First-principles data

Task: estimate the ωB97M-V/SMD//B3LYP-D4 result for the transition state in the aqueous cleavage of the Si-F bond of Si(SiH3)3-F (a cluster model of silicon after a halogen's etch) by water (1 further explicit water, in pure water, direct path with no adduct; at this point: Si-O forms, Si-F breaks and 2 H transfers).
Answer: Wiberg bond index of the Si–F bond to the leaving group 0.28, q_IAO(central Si) 0.68 e, IAO charge on the leaving F -0.66 e and Wiberg bond order of the Si–O bond being formed 0.61